tetragonal ScRh2Si2 (space group I4/mmm, tetragonal) was studied in DFT (r2SCAN), where its bulk modulus equals 177 GPa. Within hybrid DFT (HSE06), monoclinic TaNbO5 (space group Cm, monoclinic) is found to have a calculated least direct gap of 4.46 eV. rhombohedral CuSc3O6 (space group R3, rhombohedral) was studied in DFT (r2SCAN), where its density equals 4.39 g/cm³, its energy above competing phases equals 98 meV/atom and its cohesive energy equals 6.25 eV/atom. A He interstitial in cubic Hf6Zn6N (space group Fd-3m, cubic) was studied in DFT (r2SCAN), where its binding energy of one added He atom equals -2.84 eV, its volume that one added He atom takes up equals 6.3 Å³ and its change of the cell's net moment with one He atom added equals -6.6 μB.